HSEsol gives ordered LiZnAs₀.₂₅P₀.₇₅ [P4̄3m] a calculated band-gap energy of 1.44 eV.

HSE06@PBE gives a two-dimensional crystal of ordered Hf₀.₅Zr₀.₅Se₂ [C2/m] (thickness 1 layer) a calculated band-gap energy of 1.19 eV.